DFT results

crystal & system & theory & remark & result \\
\hline
amorphous Ga-Zn mixed oxide with a molar Ga-to-Zn ratio of 2:1 & Zn atom (bonded to 4 O; 3.36 Å from the defect) at an O vacancy (charge 0; the missing O was bonded to 3 Ga; nearest metals Ga at 1.4 Å, Ga at 2.2 Å, Ga at 2.8 Å, Zn at 3.3 Å and Ga at 3.3 Å) & HSE06 on r2SCAN geometries & such values missed their lab check; a learned potential made the glass & ⁶⁷Zn C_Q 20.8 MHz \\
O vacancy near the interface of a SiO$_2$ layer on the polar faces of GaN & 1.1 Å into the amorphous SiO2 from interface 2, the N face, (000-1), of GaN against SiO2, total charge 0, reaction: Si-Si + H2O → Si-OH + H-Si & r2SCAN+rVV10 & one path at one site in one model; an end point may not be fully relaxed; not checked against measurements & IS energy referenced to the separated reactants, neutral site and gas-phase H$_2$O -0.57 eV; apparent activation energy relative to the separated neutral site and gas-phase H$_2$O 1.42 eV \\